Computed values

Crystal	Symmetry	Case	Functional	Remark	Electron affinity (EA) [eV]
Ga(SO4)F (10-1)	C2/c	O-terminated, with GaSO2F beneath, from the bulk band edges	r2SCAN meta-GGA	-	4.1
cubic SrHfO<sub>3</sub>(210) surface	#221	top layer SrO, then HfO<sub>2</sub>, from the bulk band edges	r2SCAN meta-GGA	-	0.0
SrSnSiS<sub>4</sub>(001) surface	#11	top layer Sn, then S, from the bulk band edges	r2SCAN meta-GGA	-	3.8
InGeSe(0001) surface	#166	top layer Se, then In, from the bulk band edges	r2SCAN+rVV10	-	4.8
K3HSe2O8	C2/c	(100) surface, ending in K over 2 O, from the bulk band edges	HSE06 hybrid DFT	-	0.9
SrMg<sub>5</sub>P<sub>4</sub>(10-10) surface	#164	top layer a half layer of Mg<sub>2</sub>P<sub>2</sub>, then a half layer of Mg<sub>2</sub>P<sub>2</sub> and SrMg, from the bulk band edges	r2SCAN meta-GGA	-	3.6
CdP<sub>2</sub>(100) surface	#33	top layer Cd, then P, from the bulk band edges	HSE06 hybrid DFT	-	2.9
ordered In<sub>0.125</sub>Al<sub>0.875</sub>N(021) surface	#8	top layer Al<sub>4</sub>N<sub>3</sub>, then N, from the bulk band edges	HSE06 hybrid DFT	-	2.2
half-Heusler YNiBi(111) surface	#216	top layer Bi, then Ni, from the bulk band edges	HSE06 hybrid DFT	-	4.5
Pr<sub>2</sub>TiO<sub>5</sub>(110) surface	#62	top layer 2 O (out of 3 O), then O (out of 3 O) and Ti, from the bulk band edges	HSE06 hybrid DFT	4f levels left out	1.3
CuGaO<sub>2</sub>(100) surface	#33	top layer O, then Ga, O and Cu, from the bulk band edges	r2SCAN meta-GGA	-	4.5
KNaMoO<sub>2</sub>F<sub>4</sub>(001) surface	#129	top layer O, then Na, from the bulk band edges	HSE06 hybrid DFT	-	5.6
beta-NiC<sub>2</sub>O<sub>4</sub>(001) surface	-	top layer O, then O and C, from the bulk band edges	HSE06 hybrid DFT	-	3.8
ordered W<sub>0.25</sub>Mo<sub>0.75</sub>Se<sub>2</sub>(0001) surface	#187	top layer Se, then Mo, Se, Se, Mo, Se, Se and W, from the bulk band edges	HSE06 hybrid DFT	-	3.9
Mg3Ta6O11	P-3m1	(01-11) surface, ending in Mg over Ta, from the bulk band edges	r2SCAN meta-GGA	-	1.5
La<sub>3</sub>MgAlS<sub>7</sub>(11-20) surface	#173	top layer La, then LaS<sub>2</sub>, from the bulk band edges	r2SCAN meta-GGA	-	1.7
monoclinic AlNbO<sub>4</sub>(001) surface	-	top layer 2 O, then Al, from the bulk band edges	r2SCAN meta-GGA	-	3.5
Na<sub>2</sub>BeGeO<sub>4</sub>(102) surface	#14	top layer NaO, then Na, from the bulk band edges	HSE06 hybrid DFT	-	1.1
BaY<sub>2</sub>O<sub>4</sub>(100) surface	#227	top layer a half layer of Ba, then 2 O, from the bulk band edges	HSE06 hybrid DFT	-	0.3
Zr<sub>2</sub>WO<sub>4</sub>(PO<sub>4</sub>)<sub>2</sub>(100) surface	#60	top layer O, then O, O and P, from the bulk band edges	r2SCAN meta-GGA	-	4.3
CaSi(PO<sub>4</sub>)<sub>2</sub>(112) surface	#12	top layer O, then O and P, from the bulk band edges	HSE06 hybrid DFT	-	2.1
Ca<sub>2</sub>AlSbO<sub>6</sub>(10-1) surface	#14	top layer 2 O, then O, from the bulk band edges	HSE06 hybrid DFT	-	2.5
TaMoO<sub>4</sub>(111) surface	#65	top layer 2 O, then TaMo, from the bulk band edges	HSE06 hybrid DFT	-	3.8
SnS<sub>2</sub>O<sub>6</sub>F<sub>2</sub>(100) surface	#14	top layer O (out of SnO), then Sn (out of SnO) and O, from the bulk band edges	r2SCAN+rVV10	-	2.2